Computed values

[DFT (r2SCAN)] (100) NbCu2 surface in #139, 8.1 Å thin film: density of electronic states g(E) within roughly 0.2 eV on either side of the Fermi level = 0.763 states/eV per atom
[HSE12] (010) HfZr2MoC4 surface in #12, 8.1 Å thin film: density of electronic states g(E) within roughly 0.2 eV on either side of the Fermi level = 0.217 states/eV per atom
[DFT-PBEsol] Sc5PS4 in #71: density of electronic states g(E) within roughly 0.2 eV on either side of the Fermi level = 0.446 states/eV per atom, VRH shear modulus G = 61.84 GPa, Young's modulus E in the Hill approximation = 155.9 GPa, isotropic Poisson ratio (VRH) = 0.260, longitudinal wave velocity of the polycrystalline aggregate = 7.189 km s⁻¹, speed of sound (shear waves, polycrystal) = 4.092 km s⁻¹
[TASK] Sr6Pt2Pd in P-31m, (10-11) surface, 14.1 Å film: density of electronic states g(E) within roughly 0.2 eV on either side of the Fermi level = 0.472 states/eV per atom
[DFT-PBEsol] (110) Nb2MoZn surface in #123, 11.5 Å thin film: density of electronic states g(E) within roughly 0.2 eV on either side of the Fermi level = 0.770 states/eV per atom
[DFT (r2SCAN)] BaCoNiP2 in I-4m2: density of electronic states g(E) within roughly 0.2 eV on either side of the Fermi level = 0.832 states/eV per atom
[hybrid DFT (HSE06)] EuIn4 in C2/m: density of electronic states g(E) within roughly 0.2 eV on either side of the Fermi level = 0.321 states/eV per atom, spin polarisation in the vicinity of the Fermi level = 5.03 %, maximum spin magnetic moment on a single atom = 7.018 Bohr magnetons
[DFT (LDA)] (10-10) BaV2CoO8 surface in #147, 13.4 Å thin film: density of electronic states g(E) within roughly 0.2 eV on either side of the Fermi level = 0.460 states/eV per atom, spin polarisation in the vicinity of the Fermi level = -97.23 %, maximum spin magnetic moment on a single atom = 0.717 Bohr magnetons